DFT results

According to rev-vdW-DF2, the dissociation of adsorbed CH3OH into adsorbed CH3O and H on I-precovered Mo(110) (6.2 I atoms per nm²) (1.12 nm² cell) (remark: this method missed its lab check on clean surfaces' barriers; any barrier to entering the layer is left out) has a transition-state energy relative to the gas-phase reactant of -0.15 eV.
According to optB88-vdW//rev-vdW-DF2, the reaction Rh(Me-amd)(CO)2* → Rh(Me-amd)(CO)* + CO* on Rh(111) precovered with 23.5 B per nm² (1.57 nm² cell, Me-amd: N,N'-dimethylacetamidinate) (remark: the same calculation in rev-vdW-DF2 missed its lab check on clean surfaces' barriers; the layer has a lower arrangement that the search missed; the surface itself rearranges; the search may have missed a lower arrangement of the layer) has a transition-state energy relative to the gas-phase reactant of -1.30 eV and a ΔE_TS relative to the clean surface (gas-phase reference for both) of 1.99 eV.
According to RPBE//rev-vdW-DF2, the reaction NH3* → NH2* + H* on Ru(0001) precovered with 1.9 (MeCp) per nm² (1.59 nm² cell) (remark: any barrier to entering the layer is left out) has a transition-state energy relative to the gas-phase reactant of 0.87 eV.